Computed values

Formula, Case, Functional, Cu-N bond length in the transition state (breaking bond) [Å], N-H separation at the saddle point for the nascent bond [Å], Modulus of the imaginary harmonic frequency of the transition structure on a rigid slab [1/cm], Bader charge on the adsorbate in the transition state (net) [e], ZPVE correction to the forward barrier height [eV]
reaction Cu(iPr-amd)* + H* → Cu* + HiPr-amd* on Al/Cu-terminated θ-CuAl2(101), "HiPr-amd: N,N'-diisopropylacetamidine, iPr-amd: N,N'-diisopropylacetamidinate", rev-vdW-DF2, 2.15, 1.46, 1175, -1.33, -0.06